Simulation summary

MS-PBEl gives MgCd7Si4 (magnesium cadmium silicide) (space group P-43m) (remark: doubtful) a RI at 589 nm of 4.300, an optical constant k at λ = 589 nm of 3.521 and a RI at 193 nm of 0.487.
HSE predicts that the (101) surface of CsRu2As2 (space group I4/mmm) (11.6 Å film) has a WF of 3.93 eV.
HSE gives the (001) face of ZrIr2 intermetallic (space group I4_1/amd) (18.5-Å-thick slab) (remark: doubtful: it includes the strain energy of another functional's geometry) a surface energy σ of 2.71 J m⁻².
r²SCAN gives a neutral Au-on-Zr antisite in Zr3PtNiAuZn3 (space group P3) (27-atom cell) a mean outward displacement of first-shell atoms from the defect site of -0.004 Å and a largest displacement of a host atom of 0.166 Å.
HSE gives a La dopant on a Ba site (LaBa) in Ba2MgPd4In3 intermetallic (space group C222) (1 in every 6 substituted) an electronic density of states near the Fermi level (within about 0.4 eV) of 0.462 states/eV per atom.
r²SCAN predicts that the (100) surface of SrRuGe3 (space group I4mm) (11.1 Å film) has a WF of 3.81 eV.
GGA-PBEsol gives a neutral Pt vacancy (VPt) (site 4 of 4) in HfPt9Zn2 intermetallic (space group P4/mmm) (24-site supercell) an electronic density of states near the Fermi level (within about 0.4 eV) of 0.677 states/eV per atom.
vdW-DF3-opt2 predicts that a (010)-oriented Y6SbTe3S2 surface (space group C2/m) (18.5-Å-thick slab) (remark: doubtful: it includes the strain energy of another functional's geometry) has a surface energy σ of 1.11 J m⁻².